DFT results

At the harmonic transition-state theory on RPBE//rev-vdW-DF2 level, the reaction Rh(CH2CHCHCH2)(Cp)* → Rh(CH2CHCHCH)(Cp)* + H* on Rh(111) precovered with 12.7 H per nm² (1.57 nm² cell) (remark: an adsorbate's ring lies on the surface, and has nearly left its metal; an adsorbed state may be short-lived; may be too fast, as any rise to the separated fragments isn't counted; the reactant is unbound in this method, so this means little) shows a log10 of the forward rate constant in s⁻¹ at 200 °C of 0.5, a log10 of the forward rate constant in s⁻¹ at 300 °C of 2.6 and a log10 of the forward rate constant in s⁻¹ at 400 °C of 4.2.
According to harmonic transition-state theory on r²SCAN+rVV10//rev-vdW-DF2, the reaction Ru(cymene)(chd)* → Ru(chd)* + cymene* on Ru(10-15) precovered with 5.9 CO per nm² (1.69 nm² cell, chd: 1,3-cyclohexadiene, cymene: p-cymene) (remark: the same calculation in rev-vdW-DF2 missed its lab check on clean surfaces' barriers; an adsorbate's ring lies on the surface, and has nearly left its metal; the barrier may be too high, as the path starts above the reactants' lowest state; only an estimate, as no saddle converged; may be too fast, as any rise to the separated fragments isn't counted) has a log10 of the forward rate constant in s⁻¹ at 200 °C of -2.8, a log10 of the forward rate constant in s⁻¹ at 300 °C of 0.1 and a log10 of the forward rate constant in s⁻¹ at 400 °C of 2.1.
At the harmonic transition-state theory on optB88-vdW//rev-vdW-DF2 level, the reaction CCHCHCHC* → CCHCCHC* + H* on Si-terminated TiSi(210) (axes b < c < a) (remark: the same calculation in rev-vdW-DF2 missed its lab check on barriers) shows a log10 of the forward rate constant in s⁻¹ at 200 °C of 1.7, a log10 of the forward rate constant in s⁻¹ at 300 °C of 3.7, a log10 of the forward rate constant in s⁻¹ at 400 °C of 5.1 and a log10 of the backward rate constant in site⁻¹ s⁻¹ at 300 °C and unit coverages of 5.9.
At the harmonic transition-state theory on rev-vdW-DF2 level, the reaction SiIOH* → OH* + SiI* on Si-terminated tetragonal MoSi2(112) (remark: this method missed its lab check on barriers) shows a log10 of the forward rate constant in s⁻¹ at 200 °C of 8.6, a log10 of the forward rate constant in s⁻¹ at 300 °C of 9.2 and a log10 of the forward rate constant in s⁻¹ at 400 °C of 9.7.
According to harmonic transition-state theory on optB88-vdW//rev-vdW-DF2, NH(a) → H(a) + N(a) on the Ir(211) surface with a preadsorbed NH layer of areal density 9.1 nm⁻² (A = 1.09 nm²) (remark: the same calculation in rev-vdW-DF2 missed its lab check on clean surfaces' barriers; the barrier may be too high, as the path starts above the reactants' lowest state; the layer rearranges into a higher form than its reference, and a lower one may exist) has a log10 of the forward rate constant in s⁻¹ at 200 °C of 2.5, a log10 of the forward rate constant in s⁻¹ at 300 °C of 4.4 and a log10 of the forward rate constant in s⁻¹ at 400 °C of 5.8.
At the harmonic transition-state theory on optB88-vdW//rev-vdW-DF2 level, AlBr$_{2}$(ads) → AlBr(ads) + Br(ads) on the W(110) surface (remark: the same calculation in rev-vdW-DF2 missed its lab check on barriers; a bond is so stretched that an adsorbate may be little more than its pieces) shows a log10 of the forward rate constant in s⁻¹ at 200 °C of 12.3, a log10 of the forward rate constant in s⁻¹ at 300 °C of 12.3 and a log10 of the forward rate constant in s⁻¹ at 400 °C of 12.4.
According to harmonic transition-state theory on optB88-vdW//rev-vdW-DF2, the reaction Al(dmap)(CH3)* → Al(dmap)* + CH3* on Al-terminated NiAl(100) (dmap: 1-dimethylamino-2-propoxide) (remark: the same calculation in rev-vdW-DF2 missed its lab check on barriers; no saddle was found on the path) has a log10 of the forward rate constant in s⁻¹ at 200 °C of 9.9, a log10 of the forward rate constant in s⁻¹ at 300 °C of 10.5, a log10 of the forward rate constant in s⁻¹ at 400 °C of 10.9 and a log10 of the backward rate constant in site⁻¹ s⁻¹ at 300 °C and unit coverages of 6.6.
At the harmonic transition-state theory on optB88-vdW//rev-vdW-DF2 level, the surface reaction CoF* ⟶ Co* + F* on the Co/Si-terminated CoSi$_{2}$(110) slab (remark: the same calculation in rev-vdW-DF2 missed its lab check on barriers) shows a log10 of the forward rate constant in s⁻¹ at 200 °C of 4.9, a log10 of the forward rate constant in s⁻¹ at 300 °C of 6.1, a log10 of the forward rate constant in s⁻¹ at 400 °C of 7.0 and a log10 of the backward rate constant in site⁻¹ s⁻¹ at 300 °C and unit coverages of -12.8.